Computed values

fcc Cu(111) / fcc Ir(111) interface, listed from the bottom up, coherent, strained by up to 3.8%, close-packed rows parallel by r2SCAN (remark: this method missed its lab check; an idealized interface) => work of adhesion (between the lower Cu and the upper Ir) 3.80 J/m²